First-principles data

Calculations on oxygen vacancy with 2 incorporated hydrogen atoms near the interface of amorphous Al₂O₃ on amorphous SiO₂ (0.5 Å into the amorphous SiO2 from interface 1) with HISS (remark: one site in one model; the same calculation in HSE06 missed its lab check) yield a (0/-2) charge transition level above the VBM of amorphous Al₂O₃ of 5.87 eV.